Relaxed structures from a DFT study of Si3H8 adsorbed on Co/Si-terminated CoSi(100) precovered with 2.6 acac per nm²

They can include metastable forms and reference structures, such as a clean host or a free molecule. Learned potentials proposed many of the starting structures, and made any amorphous part.

A slab (C20Co64H36O8Si67), relaxed in rev-vdW-DF2 with the first 64 atoms held:
195
Lattice="12.4992 0 0 0 12.4992 0 0 0 27.5" pbc="T T F"
Co 0 2.219 6
Co 6.25 2.219 6
Co 3.125 5.344 6
Co 9.374 5.344 6
Co 0 8.469 6
Co 6.25 8.469 6
Co 3.125 11.594 6
Co 9.374 11.594 6
Si 0.983 0 6.055
Si 7.232 0 6.055
Si 4.107 3.125 6.055
Si 10.357 3.125 6.055
Si 0.983 6.25 6.055
Si 7.232 6.25 6.055
Si 4.107 9.374 6.055
Si 10.357 9.374 6.055
Si 4.687 0.58 6.874
Si 10.937 0.58 6.874
Co 2.468 1.562 6.929
Co 8.718 1.562 6.929
Si 1.562 3.704 6.874
Si 7.812 3.704 6.874
Co 5.593 4.687 6.929
Co 11.842 4.687 6.929
Si 4.687 6.829 6.874
Si 10.937 6.829 6.874
Co 2.468 7.812 6.929
Co 8.718 7.812 6.929
Si 1.562 9.954 6.874
Si 7.812 9.954 6.874
Co 5.593 10.937 6.929
Co 11.842 10.937 6.929
Co 4.687 2.468 8.21
Co 10.937 2.468 8.21
Co 1.562 5.593 8.21
Co 7.812 5.593 8.21
Co 4.687 8.718 8.21
Co 10.937 8.718 8.21
Co 1.562 11.842 8.21
Co 7.812 11.842 8.21
Si 0.58 1.562 8.264
Si 6.829 1.562 8.264
Si 3.704 4.687 8.264
Si 9.954 4.687 8.264
Si 0.58 7.812 8.264
Si 6.829 7.812 8.264
Si 3.704 10.937 8.264
Si 9.954 10.937 8.264
Co 5.344 0 9.138
Co 11.594 0 9.138
Si 3.125 0.983 9.084
Si 9.374 0.983 9.084
Co 2.219 3.125 9.138
Co 8.469 3.125 9.138
Si 0 4.107 9.084
Si 6.25 4.107 9.084
Co 5.344 6.25 9.138
Co 11.594 6.25 9.138
Si 3.125 7.232 9.084
Si 9.374 7.232 9.084
Co 2.219 9.374 9.138
Co 8.469 9.374 9.138
Si 0 10.357 9.084
Si 6.25 10.357 9.084
Co 0.022 2.226 10.415
Co 6.273 2.229 10.415
Co 9.387 5.349 10.421
Co 3.151 5.356 10.42
Co 0.019 8.473 10.432
Co 6.258 8.47 10.403
Co 3.125 11.59 10.418
Co 9.396 11.603 10.416
Si 7.243 0.007 10.472
Si 4.118 3.133 10.479
Si 10.36 3.12 10.479
Si 7.231 6.229 10.493
Si 0.991 6.253 10.5
Si 4.097 9.355 10.497
Si 10.369 9.384 10.485
Si 0.976 12.486 10.496
Si 4.704 0.562 11.287
Si 10.953 0.554 11.316
Co 2.477 1.549 11.317
Co 8.733 1.538 11.336
Si 1.581 3.68 11.312
Si 7.818 3.668 11.334
Co 11.855 4.655 11.334
Si 4.712 6.797 11.31
Si 10.962 6.801 11.316
Co 8.7 7.81 11.315
Si 7.835 9.943 11.28
Co 5.583 10.931 11.321
Co 5.598 4.663 11.371
Co 2.472 7.793 11.421
Si 1.549 9.921 11.35
Co 11.848 10.918 11.363
Co 4.743 2.433 12.562
Co 10.972 2.452 12.563
Co 1.6 5.551 12.573
Co 7.831 5.552 12.608
Co 4.715 8.669 12.595
Co 10.954 8.712 12.569
Co 1.582 11.825 12.607
Co 7.836 11.817 12.554
Si 3.701 10.891 12.749
Si 6.863 1.516 12.808
Si 0.608 1.55 12.815
Si 3.743 4.649 12.826
Si 9.965 4.628 12.777
Si 6.845 7.737 12.791
Si 0.561 7.787 12.856
Si 9.97 10.916 12.864
Si 3.196 0.88 13.422
Si 9.427 7.15 13.407
Si 6.3 10.241 13.405
Co 2.288 2.991 13.483
Co 8.513 3.01 13.468
Co 11.546 6.131 13.488
Co 8.481 9.25 13.504
Co 5.342 12.376 13.537
Co 11.623 12.445 13.455
Si 9.453 0.874 13.569
Si 0.094 4 13.556
Co 5.417 6.141 13.557
Si 3.26 7.073 13.593
Co 2.191 9.338 13.577
Si 6.312 3.976 13.673
Si 0.051 10.315 13.704
H 11.685 1.043 14.888
H 4.997 5.678 14.935
H 8.926 9.705 14.89
H 2.983 10.211 14.859
H 5.169 0.373 14.974
H 6.28 2.11 15.232
O 2.709 7.082 15.218
O 9.186 0.559 15.309
O 2.374 3.5 15.331
C 1.941 8.251 15.32
O 12.042 9.981 15.349
O 8.643 3.298 15.401
O 11.218 5.836 15.417
Si 7.275 9.104 15.426
C 0.042 3.876 15.543
Si 5.913 11.363 15.527
C 6.288 3.161 15.588
Si 6.107 7.014 15.584
C 2.695 9.48 15.72
C 11.493 0.361 15.771
H 12.218 2.844 15.8
C 1.454 3.945 16.045
C 0.675 7.999 15.993
C 12.109 8.831 16.049
C 7.634 3.358 16.147
C 11.591 4.867 16.113
H 3.674 9.205 16.13
C 10.162 0.288 16.156
O 1.254 0.745 16.228
H 3.848 1.721 16.198
H 7.21 6.201 16.219
H 10.069 8.207 16.22
H 7.035 12.008 16.271
H 2.122 10.126 16.395
H 0.611 7.05 16.52
H 4.849 11.028 16.525
C 0.2 0.191 16.577
C 5.189 3.369 16.584
H 5.111 7.275 16.679
H 7.817 9.439 16.808
C 10.893 8.54 16.869
C 4.432 2.143 17.031
O 4.981 4.477 17.074
H 5.143 1.361 17.351
C 1.8 4.502 17.388
H 10.55 9.448 17.387
H 2.888 4.561 17.509
C 11.055 4.753 17.509
H 1.377 5.51 17.503
H 9.319 11.387 17.534
C 9.638 12.443 17.518
C 7.832 3.535 17.626
H 10.081 5.25 17.576
H 11.091 7.759 17.614
H 8.738 0.545 17.71
H 10.982 3.7 17.817
H 3.749 2.38 17.855
H 8.869 3.319 17.895
H 7.575 4.565 17.917
H 11.995 11.041 17.853
C 0.219 11.863 17.851
H 1.235 11.469 17.984
H 7.159 2.872 18.189
H 1.359 3.869 18.177
H 11.74 5.25 18.215
H 10.365 0.105 18.318
H 0.013 0.018 18.714

A slab (C20Co64H36O8Si67), relaxed in rev-vdW-DF2 with the first 64 atoms held:
195
Lattice="12.4992 0 0 0 12.4992 0 0 0 27.5" pbc="T T F"
Co 0 2.219 6
Co 6.25 2.219 6
Co 3.125 5.344 6
Co 9.374 5.344 6
Co 0 8.469 6
Co 6.25 8.469 6
Co 3.125 11.594 6
Co 9.374 11.594 6
Si 0.983 0 6.055
Si 7.232 0 6.055
Si 4.107 3.125 6.055
Si 10.357 3.125 6.055
Si 0.983 6.25 6.055
Si 7.232 6.25 6.055
Si 4.107 9.374 6.055
Si 10.357 9.374 6.055
Si 4.687 0.58 6.874
Si 10.937 0.58 6.874
Co 2.468 1.562 6.929
Co 8.718 1.562 6.929
Si 1.562 3.704 6.874
Si 7.812 3.704 6.874
Co 5.593 4.687 6.929
Co 11.842 4.687 6.929
Si 4.687 6.829 6.874
Si 10.937 6.829 6.874
Co 2.468 7.812 6.929
Co 8.718 7.812 6.929
Si 1.562 9.954 6.874
Si 7.812 9.954 6.874
Co 5.593 10.937 6.929
Co 11.842 10.937 6.929
Co 4.687 2.468 8.21
Co 10.937 2.468 8.21
Co 1.562 5.593 8.21
Co 7.812 5.593 8.21
Co 4.687 8.718 8.21
Co 10.937 8.718 8.21
Co 1.562 11.842 8.21
Co 7.812 11.842 8.21
Si 0.58 1.562 8.264
Si 6.829 1.562 8.264
Si 3.704 4.687 8.264
Si 9.954 4.687 8.264
Si 0.58 7.812 8.264
Si 6.829 7.812 8.264
Si 3.704 10.937 8.264
Si 9.954 10.937 8.264
Co 5.344 0 9.138
Co 11.594 0 9.138
Si 3.125 0.983 9.084
Si 9.374 0.983 9.084
Co 2.219 3.125 9.138
Co 8.469 3.125 9.138
Si 0 4.107 9.084
Si 6.25 4.107 9.084
Co 5.344 6.25 9.138
Co 11.594 6.25 9.138
Si 3.125 7.232 9.084
Si 9.374 7.232 9.084
Co 2.219 9.374 9.138
Co 8.469 9.374 9.138
Si 0 10.357 9.084
Si 6.25 10.357 9.084
Co 0.011 2.219 10.431
Co 6.271 2.23 10.422
Co 3.139 5.343 10.421
Co 9.384 5.345 10.427
Co 0.021 8.464 10.425
Co 6.262 8.472 10.409
Co 3.139 11.582 10.417
Co 9.405 11.601 10.416
Si 7.246 0.014 10.476
Si 4.117 3.131 10.482
Si 10.359 3.127 10.48
Si 0.985 6.243 10.491
Si 7.231 6.23 10.497
Si 4.11 9.378 10.476
Si 10.372 9.379 10.475
Si 0.982 12.48 10.487
Si 4.7 0.565 11.288
Co 2.47 1.543 11.314
Co 8.723 1.564 11.332
Si 1.577 3.68 11.312
Si 7.812 3.679 11.339
Co 11.848 4.669 11.343
Si 4.702 6.807 11.301
Si 10.954 6.808 11.31
Co 2.467 7.806 11.344
Co 8.7 7.817 11.322
Si 1.563 9.916 11.329
Si 7.836 9.952 11.275
Co 5.6 10.946 11.335
Si 10.959 0.544 11.356
Co 5.592 4.676 11.374
Co 11.848 10.927 11.374
Co 4.733 2.437 12.577
Co 10.954 2.452 12.583
Co 7.812 5.547 12.631
Co 1.581 5.554 12.599
Co 4.72 8.708 12.57
Co 10.951 8.712 12.572
Co 1.574 11.786 12.591
Co 7.884 11.843 12.579
Si 6.852 1.534 12.83
Si 0.57 1.573 12.774
Si 3.728 4.618 12.817
Si 9.953 4.632 12.797
Si 6.832 7.736 12.781
Si 0.571 7.757 12.844
Si 3.684 10.868 12.804
Si 9.984 10.884 12.775
Si 3.175 0.869 13.405
Si 3.187 7.117 13.424
Si 9.416 7.152 13.414
Si 6.321 10.276 13.403
Si 9.401 0.933 13.51
Co 2.246 2.971 13.49
Co 8.5 3.008 13.531
Co 11.544 6.162 13.486
Co 8.46 9.256 13.521
Co 5.328 12.4 13.534
Si 0.044 4.02 13.562
Co 5.345 6.168 13.57
Co 2.211 9.223 13.568
Si 0.062 10.203 13.63
Si 6.281 3.992 13.669
Co 11.69 12.441 13.678
H 4.983 5.628 14.937
H 8.895 9.633 14.931
H 5.245 0.428 14.967
O 10.128 0.18 15.07
O 0.418 0.182 15.252
H 6.302 2.187 15.292
O 2.385 3.592 15.327
O 11.978 9.952 15.273
O 8.638 3.366 15.448
Si 7.201 9.118 15.419
O 11.33 6.037 15.458
O 2.502 9.408 15.478
Si 5.623 11.275 15.496
C 0.069 4.021 15.6
Si 6.079 7.019 15.563
C 6.293 3.229 15.669
H 12.303 2.99 15.899
C 1.502 4.261 15.917
H 3.886 1.808 16.087
C 7.629 3.504 16.194
C 11.658 5.052 16.157
H 7.212 6.227 16.164
H 4.39 10.851 16.21
H 10.169 8.236 16.285
C 10.195 0.401 16.372
H 8.141 0.991 16.444
H 1.49 6.314 16.429
C 12.058 9.208 16.351
C 0.181 0.266 16.487
H 6.543 11.83 16.534
C 5.187 3.434 16.642
C 2.073 9.098 16.623
H 5.108 7.222 16.691
C 1.935 5.376 16.811
H 3.028 5.453 16.83
H 7.705 9.503 16.802
H 2.265 12.415 16.855
C 4.35 2.229 16.992
C 0.721 8.805 16.974
C 10.729 8.897 16.966
C 11.384 0.42 17.064
C 8.884 0.489 17.076
H 10.14 9.82 17.075
O 5.013 4.516 17.202
H 8.509 11.966 17.252
C 1.37 0.218 17.414
H 4.996 1.442 17.421
H 4.079 8.833 17.379
C 7.856 3.839 17.641
C 11.169 4.985 17.572
H 3.575 2.509 17.715
H 10.237 5.553 17.682
H 7.583 4.887 17.836
H 1.565 5.241 17.841
C 3.076 9.065 17.754
H 1.544 1.211 17.86
H 8.907 3.675 17.892
H 11.034 3.942 17.893
H 10.83 8.406 17.942
H 8.974 0.999 18.043
H 0.583 8.34 17.952
H 11.325 0.518 18.149
H 11.923 5.435 18.24
H 3.109 10.053 18.244
H 1.186 12.013 18.24
H 7.215 3.223 18.29
H 2.787 8.327 18.515

A slab (C20Co64H36O8Si67), relaxed in rev-vdW-DF2 with the first 64 atoms held:
195
Lattice="12.4992 0 0 0 12.4992 0 0 0 27.5" pbc="T T F"
Co 0 2.219 6
Co 6.25 2.219 6
Co 3.125 5.344 6
Co 9.374 5.344 6
Co 0 8.469 6
Co 6.25 8.469 6
Co 3.125 11.594 6
Co 9.374 11.594 6
Si 0.983 0 6.055
Si 7.232 0 6.055
Si 4.107 3.125 6.055
Si 10.357 3.125 6.055
Si 0.983 6.25 6.055
Si 7.232 6.25 6.055
Si 4.107 9.374 6.055
Si 10.357 9.374 6.055
Si 4.687 0.58 6.874
Si 10.937 0.58 6.874
Co 2.468 1.562 6.929
Co 8.718 1.562 6.929
Si 1.562 3.704 6.874
Si 7.812 3.704 6.874
Co 5.593 4.687 6.929
Co 11.842 4.687 6.929
Si 4.687 6.829 6.874
Si 10.937 6.829 6.874
Co 2.468 7.812 6.929
Co 8.718 7.812 6.929
Si 1.562 9.954 6.874
Si 7.812 9.954 6.874
Co 5.593 10.937 6.929
Co 11.842 10.937 6.929
Co 4.687 2.468 8.21
Co 10.937 2.468 8.21
Co 1.562 5.593 8.21
Co 7.812 5.593 8.21
Co 4.687 8.718 8.21
Co 10.937 8.718 8.21
Co 1.562 11.842 8.21
Co 7.812 11.842 8.21
Si 0.58 1.562 8.264
Si 6.829 1.562 8.264
Si 3.704 4.687 8.264
Si 9.954 4.687 8.264
Si 0.58 7.812 8.264
Si 6.829 7.812 8.264
Si 3.704 10.937 8.264
Si 9.954 10.937 8.264
Co 5.344 0 9.138
Co 11.594 0 9.138
Si 3.125 0.983 9.084
Si 9.374 0.983 9.084
Co 2.219 3.125 9.138
Co 8.469 3.125 9.138
Si 0 4.107 9.084
Si 6.25 4.107 9.084
Co 5.344 6.25 9.138
Co 11.594 6.25 9.138
Si 3.125 7.232 9.084
Si 9.374 7.232 9.084
Co 2.219 9.374 9.138
Co 8.469 9.374 9.138
Si 0 10.357 9.084
Si 6.25 10.357 9.084
Co 6.265 2.224 10.423
Co 12.493 2.217 10.435
Co 3.137 5.359 10.408
Co 9.38 5.356 10.423
Co 0.01 8.462 10.422
Co 6.258 8.476 10.401
Co 3.147 11.604 10.408
Co 9.398 11.609 10.414
Si 0.987 0.003 10.481
Si 7.235 0.008 10.479
Si 4.106 3.112 10.499
Si 0.976 6.24 10.503
Si 7.236 6.262 10.465
Si 4.101 9.368 10.494
Si 10.361 9.369 10.503
Si 10.345 3.102 10.564
Si 4.698 0.558 11.312
Si 10.954 0.583 11.295
Co 2.479 1.542 11.341
Si 1.592 3.676 11.317
Si 7.819 3.683 11.291
Co 5.564 4.671 11.335
Si 4.707 6.8 11.303
Si 10.919 6.837 11.302
Co 8.736 7.797 11.318
Si 1.575 9.933 11.304
Si 7.843 9.91 11.281
Co 5.571 10.926 11.329
Co 11.857 10.902 11.293
Co 8.746 1.526 11.386
Co 11.852 4.61 11.383
Co 2.492 7.787 11.383
Co 7.811 5.588 12.538
Co 1.611 11.828 12.546
Co 7.832 11.766 12.527
Co 4.725 2.424 12.607
Co 1.627 5.576 12.568
Co 4.721 8.667 12.588
Co 11.004 8.778 12.642
Si 0.641 1.544 12.837
Si 6.859 1.534 12.834
Co 10.963 2.425 12.833
Si 9.916 4.833 12.77
Si 6.867 7.716 12.786
Si 0.609 7.83 12.778
Si 3.735 4.65 12.868
Si 3.709 10.903 12.871
Si 9.969 10.876 12.873
Co 11.631 6.25 13.314
Co 11.608 12.428 13.323
Si 6.358 4.018 13.442
Si 6.297 10.219 13.407
Si 9.436 0.729 13.519
Co 2.286 3.029 13.504
Co 8.483 3.112 13.453
Si 0.163 4.078 13.531
Co 5.417 6.122 13.547
Co 8.479 9.194 13.496
Co 2.191 9.29 13.503
Co 5.408 12.384 13.503
Si 3.178 0.842 13.606
Si 3.289 7.104 13.595
Si 0.111 10.361 13.558
Si 9.721 7.341 13.963
H 5.423 0.456 14.919
C 11.055 2.82 14.936
H 5.043 5.587 14.913
H 8.818 9.66 14.902
O 11.902 3.979 15.066
O 8.938 0.876 15.158
H 1.727 2.925 15.178
C 9.641 3.182 15.201
O 2.741 7.164 15.219
C 1.794 8.187 15.2
O 2.933 0.613 15.355
C 8.608 2.225 15.351
H 0.18 6.757 15.374
Si 7.209 9.047 15.393
O 0.229 10.72 15.382
C 2.286 9.534 15.525
Si 5.893 11.348 15.488
H 0.203 1.555 15.591
H 9.475 4.181 15.604
O 9.696 6.907 15.637
Si 6.021 6.986 15.6
C 2.759 2.939 15.673
H 12.175 8.432 15.747
H 11.097 0.792 15.808
C 11.649 1.742 15.845
C 0.499 7.716 15.825
H 6.539 1.977 15.931
H 3.279 9.574 15.98
C 1.33 10.488 16.002
C 3.186 1.697 16.095
O 10.406 9.833 16.149
C 7.464 2.436 16.303
H 7.015 6.131 16.34
H 7.038 11.871 16.291
H 1.102 4.977 16.431
H 4.785 10.977 16.422
H 7.27 3.506 16.465
C 3.097 4.122 16.498
H 4.959 7.316 16.607
O 4.27 4.376 16.773
H 7.656 9.438 16.782
H 11.615 2.116 16.888
H 0.701 7.516 16.893
C 9.877 6.976 16.956
C 1.958 4.89 17.112
H 4.937 1.085 17.172
H 10.673 5.01 17.205
H 7.711 1.965 17.273
C 10.155 9.488 17.309
C 1.499 11.181 17.309
H 1.127 12.213 17.259
C 3.909 1.425 17.376
H 8.911 5.122 17.442
H 2.304 5.872 17.451
C 9.868 5.634 17.627
H 2.542 11.15 17.644
C 10.038 8.103 17.721
H 3.409 0.606 17.911
H 10.067 11.537 17.944
H 3.97 2.309 18.018
H 1.611 4.303 17.983
H 0.882 10.638 18.049
C 9.984 10.539 18.391
H 10.016 5.728 18.71
H 10.06 7.922 18.798
H 9.004 10.434 18.883
H 10.751 10.416 19.174

A slab (C20Co64H36O8Si67), relaxed in rev-vdW-DF2 with the first 64 atoms held:
195
Lattice="12.4992 0 0 0 12.4992 0 0 0 27.5" pbc="T T F"
Co 0 2.219 6
Co 6.25 2.219 6
Co 3.125 5.344 6
Co 9.374 5.344 6
Co 0 8.469 6
Co 6.25 8.469 6
Co 3.125 11.594 6
Co 9.374 11.594 6
Si 0.983 0 6.055
Si 7.232 0 6.055
Si 4.107 3.125 6.055
Si 10.357 3.125 6.055
Si 0.983 6.25 6.055
Si 7.232 6.25 6.055
Si 4.107 9.374 6.055
Si 10.357 9.374 6.055
Si 4.687 0.58 6.874
Si 10.937 0.58 6.874
Co 2.468 1.562 6.929
Co 8.718 1.562 6.929
Si 1.562 3.704 6.874
Si 7.812 3.704 6.874
Co 5.593 4.687 6.929
Co 11.842 4.687 6.929
Si 4.687 6.829 6.874
Si 10.937 6.829 6.874
Co 2.468 7.812 6.929
Co 8.718 7.812 6.929
Si 1.562 9.954 6.874
Si 7.812 9.954 6.874
Co 5.593 10.937 6.929
Co 11.842 10.937 6.929
Co 4.687 2.468 8.21
Co 10.937 2.468 8.21
Co 1.562 5.593 8.21
Co 7.812 5.593 8.21
Co 4.687 8.718 8.21
Co 10.937 8.718 8.21
Co 1.562 11.842 8.21
Co 7.812 11.842 8.21
Si 0.58 1.562 8.264
Si 6.829 1.562 8.264
Si 3.704 4.687 8.264
Si 9.954 4.687 8.264
Si 0.58 7.812 8.264
Si 6.829 7.812 8.264
Si 3.704 10.937 8.264
Si 9.954 10.937 8.264
Co 5.344 0 9.138
Co 11.594 0 9.138
Si 3.125 0.983 9.084
Si 9.374 0.983 9.084
Co 2.219 3.125 9.138
Co 8.469 3.125 9.138
Si 0 4.107 9.084
Si 6.25 4.107 9.084
Co 5.344 6.25 9.138
Co 11.594 6.25 9.138
Si 3.125 7.232 9.084
Si 9.374 7.232 9.084
Co 2.219 9.374 9.138
Co 8.469 9.374 9.138
Si 0 10.357 9.084
Si 6.25 10.357 9.084
Co 0.011 2.219 10.431
Co 6.271 2.23 10.421
Co 3.139 5.344 10.421
Co 9.384 5.345 10.427
Co 0.021 8.465 10.425
Co 6.262 8.473 10.409
Co 3.139 11.582 10.417
Co 9.405 11.602 10.416
Si 7.246 0.014 10.476
Si 4.117 3.131 10.482
Si 10.359 3.127 10.48
Si 0.985 6.244 10.491
Si 7.231 6.231 10.497
Si 4.11 9.378 10.476
Si 10.372 9.38 10.475
Si 0.982 12.481 10.487
Si 4.7 0.565 11.288
Co 2.47 1.543 11.314
Co 8.723 1.564 11.332
Si 1.577 3.68 11.312
Si 7.812 3.679 11.339
Co 11.848 4.67 11.343
Si 4.701 6.808 11.3
Si 10.954 6.809 11.31
Co 2.467 7.807 11.344
Co 8.7 7.817 11.322
Si 1.563 9.917 11.329
Si 7.836 9.953 11.275
Co 5.6 10.946 11.335
Si 10.959 0.544 11.357
Co 5.592 4.676 11.373
Co 11.848 10.927 11.374
Co 4.733 2.438 12.576
Co 10.954 2.453 12.584
Co 7.812 5.547 12.631
Co 1.581 5.555 12.598
Co 4.72 8.709 12.57
Co 10.951 8.712 12.572
Co 1.574 11.787 12.591
Co 7.884 11.844 12.579
Si 6.852 1.535 12.83
Si 0.571 1.573 12.775
Si 3.728 4.619 12.815
Si 9.953 4.633 12.798
Si 6.832 7.737 12.781
Si 0.571 7.758 12.844
Si 3.684 10.868 12.804
Si 9.983 10.885 12.775
Si 3.175 0.87 13.405
Si 3.187 7.119 13.424
Si 9.416 7.152 13.415
Si 6.321 10.277 13.403
Si 9.401 0.934 13.511
Co 2.247 2.972 13.489
Co 8.499 3.009 13.532
Co 11.544 6.163 13.487
Co 8.46 9.257 13.521
Co 5.328 12.401 13.533
Si 0.044 4.02 13.561
Co 5.345 6.169 13.569
Co 2.211 9.224 13.569
Si 0.062 10.204 13.63
Si 6.28 3.993 13.669
Co 11.689 12.441 13.678
H 4.984 5.629 14.936
H 8.896 9.634 14.931
H 5.245 0.428 14.967
O 10.126 0.181 15.071
O 0.416 0.183 15.254
H 6.3 2.189 15.293
O 2.39 3.6 15.325
O 11.974 9.953 15.271
O 8.635 3.369 15.449
Si 7.201 9.119 15.419
O 11.329 6.036 15.461
O 2.502 9.413 15.479
Si 5.624 11.276 15.495
C 0.075 4.025 15.601
Si 6.077 7.021 15.562
C 6.289 3.231 15.668
H 12.318 2.993 15.903
C 1.509 4.276 15.907
H 3.884 1.809 16.087
C 7.625 3.508 16.194
C 11.66 5.052 16.159
H 7.209 6.229 16.165
H 4.391 10.852 16.21
H 10.169 8.239 16.29
C 10.193 0.406 16.372
H 8.138 0.996 16.442
H 1.497 6.341 16.364
C 12.056 9.214 16.353
C 0.178 0.271 16.488
H 6.545 11.831 16.533
C 5.182 3.437 16.641
C 2.072 9.108 16.625
H 5.104 7.226 16.689
C 1.94 5.413 16.774
H 3.033 5.49 16.792
H 7.705 9.504 16.802
H 2.261 12.419 16.858
C 4.347 2.231 16.991
C 0.72 8.818 16.978
C 10.728 8.903 16.969
C 11.381 0.427 17.064
C 8.881 0.496 17.076
H 10.138 9.826 17.076
O 5.006 4.519 17.199
H 8.507 11.973 17.256
C 1.367 0.225 17.415
H 4.994 1.446 17.422
H 4.074 8.826 17.383
C 7.851 3.846 17.64
C 11.172 4.979 17.573
H 3.572 2.512 17.714
H 10.248 5.557 17.691
H 7.574 4.893 17.833
H 1.568 5.309 17.806
C 3.076 9.079 17.756
H 1.541 1.22 17.857
H 8.902 3.687 17.892
H 11.025 3.934 17.884
H 10.83 8.415 17.947
H 8.971 1.01 18.041
H 0.583 8.356 17.958
H 11.322 0.528 18.149
H 11.934 5.412 18.245
H 3.126 10.075 18.227
H 1.182 12.024 18.244
H 7.212 3.228 18.29
H 2.777 8.359 18.531

A slab (C20Co64H36O8Si67), relaxed in rev-vdW-DF2 with the first 64 atoms held:
195
Lattice="12.4992 0 0 0 12.4992 0 0 0 27.5" pbc="T T F"
Co 0 2.219 6
Co 6.25 2.219 6
Co 3.125 5.344 6
Co 9.374 5.344 6
Co 0 8.469 6
Co 6.25 8.469 6
Co 3.125 11.594 6
Co 9.374 11.594 6
Si 0.983 0 6.055
Si 7.232 0 6.055
Si 4.107 3.125 6.055
Si 10.357 3.125 6.055
Si 0.983 6.25 6.055
Si 7.232 6.25 6.055
Si 4.107 9.374 6.055
Si 10.357 9.374 6.055
Si 4.687 0.58 6.874
Si 10.937 0.58 6.874
Co 2.468 1.562 6.929
Co 8.718 1.562 6.929
Si 1.562 3.704 6.874
Si 7.812 3.704 6.874
Co 5.593 4.687 6.929
Co 11.842 4.687 6.929
Si 4.687 6.829 6.874
Si 10.937 6.829 6.874
Co 2.468 7.812 6.929
Co 8.718 7.812 6.929
Si 1.562 9.954 6.874
Si 7.812 9.954 6.874
Co 5.593 10.937 6.929
Co 11.842 10.937 6.929
Co 4.687 2.468 8.21
Co 10.937 2.468 8.21
Co 1.562 5.593 8.21
Co 7.812 5.593 8.21
Co 4.687 8.718 8.21
Co 10.937 8.718 8.21
Co 1.562 11.842 8.21
Co 7.812 11.842 8.21
Si 0.58 1.562 8.264
Si 6.829 1.562 8.264
Si 3.704 4.687 8.264
Si 9.954 4.687 8.264
Si 0.58 7.812 8.264
Si 6.829 7.812 8.264
Si 3.704 10.937 8.264
Si 9.954 10.937 8.264
Co 5.344 0 9.138
Co 11.594 0 9.138
Si 3.125 0.983 9.084
Si 9.374 0.983 9.084
Co 2.219 3.125 9.138
Co 8.469 3.125 9.138
Si 0 4.107 9.084
Si 6.25 4.107 9.084
Co 5.344 6.25 9.138
Co 11.594 6.25 9.138
Si 3.125 7.232 9.084
Si 9.374 7.232 9.084
Co 2.219 9.374 9.138
Co 8.469 9.374 9.138
Si 0 10.357 9.084
Si 6.25 10.357 9.084
Co 0.006 2.22 10.413
Co 6.27 2.22 10.419
Co 3.14 5.361 10.421
Co 9.386 5.356 10.418
Co 0.013 8.459 10.422
Co 6.244 8.457 10.432
Co 3.143 11.605 10.402
Co 9.399 11.614 10.418
Si 0.988 0.013 10.458
Si 7.241 0.004 10.483
Si 4.105 3.127 10.495
Si 10.347 3.124 10.507
Si 0.978 6.25 10.501
Si 7.233 6.247 10.5
Si 4.101 9.334 10.543
Si 10.356 9.357 10.499
Si 4.711 0.579 11.263
Si 10.951 0.567 11.299
Si 1.568 3.673 11.313
Si 7.824 3.693 11.323
Co 5.599 4.648 11.297
Co 11.838 4.643 11.31
Si 4.697 6.827 11.304
Si 10.935 6.811 11.299
Co 8.733 7.789 11.348
Si 1.57 9.937 11.289
Si 7.846 9.927 11.307
Co 5.609 10.849 11.349
Co 11.845 10.898 11.289
Co 2.493 1.548 11.356
Co 8.736 1.56 11.387
Co 2.489 7.784 11.393
Co 1.594 11.869 12.511
Co 7.867 11.854 12.543
Co 4.727 2.495 12.609
Co 10.968 2.469 12.622
Co 1.573 5.534 12.565
Co 7.848 5.576 12.585
Co 10.986 8.717 12.623
Si 3.686 11.008 12.707
Si 0.585 1.564 12.75
Si 6.849 1.577 12.794
Si 6.886 7.779 12.845
Co 4.712 8.681 12.825
Si 9.988 10.938 12.837
Si 3.709 4.616 12.881
Si 9.965 4.661 12.895
Si 0.619 7.812 12.866
Co 5.349 6.172 13.337
Co 11.619 6.195 13.339
Co 5.395 12.46 13.276
Si 0.11 10.319 13.422
Co 11.657 12.424 13.381
Co 2.167 2.993 13.526
Si 3.185 6.992 13.537
Co 8.521 9.29 13.455
Co 2.241 9.388 13.47
Si 6.416 10.325 13.496
Si 3.327 0.882 13.575
Si 9.563 0.874 13.622
Co 8.402 3.056 13.552
Si 0.052 4.051 13.581
Si 6.294 4.064 13.554
Si 9.482 7.14 13.633
C 4.808 9.155 14.933
O 5.641 10.321 15.019
O 2.837 0.842 15.228
C 1.824 1.819 15.203
C 8.089 1.935 15.242
O 2.725 7.179 15.19
C 3.395 9.503 15.218
H 0.284 0.291 15.255
O 9.155 1.017 15.292
O 8.485 9.794 15.327
H 6.691 0.289 15.385
O 0.095 4.2 15.443
O 6.203 4.224 15.4
O 9.162 6.961 15.369
C 2.373 8.531 15.36
C 2.239 3.168 15.59
C 8.402 3.325 15.612
H 6.52 8.015 15.605
H 3.225 10.501 15.638
C 0.553 1.229 15.789
C 6.856 1.281 15.84
H 5.941 1.876 15.752
H 12.192 1.907 15.784
H 4.97 7.115 15.763
C 5.45 8.102 15.838
H 3.243 3.272 16.011
C 1.273 4.113 16.006
C 7.34 4.175 16.037
H 0.316 8.23 15.971
H 9.381 3.489 16.076
H 11.608 6.121 16.101
C 1.229 8.738 16.315
C 9.939 7.387 16.367
H 1.01 9.81 16.428
C 9.037 9.725 16.454
H 0.78 0.932 16.829
H 1.457 6.083 16.781
H 7.072 1.109 16.911
H 7.42 6.107 16.922
C 10.886 6.37 16.899
H 5.359 8.448 16.887
C 9.869 8.646 16.902
H 9.152 11.809 16.919
C 1.547 5.047 17.132
H 10.37 5.425 17.124
H 4.95 11.68 17.137
C 7.419 5.051 17.239
H 1.498 8.336 17.31
C 8.783 10.88 17.386
H 2.554 4.895 17.541
H 7.694 10.999 17.504
H 4.522 2.728 17.73
H 8.307 4.848 17.847
H 6.512 4.895 17.846
H 11.43 6.722 17.784
H 10.453 8.825 17.806
H 2.599 11.807 17.802
H 0.801 4.884 17.927
Si 4.008 12.07 18.222
H 9.246 10.74 18.371
Si 4.255 1.811 18.882
H 1.131 2.374 19.073
H 4.283 11.23 19.432
H 5.418 1.935 19.82
Si 2.306 2.498 19.991
H 2.381 3.915 20.459
H 2.061 1.622 21.176
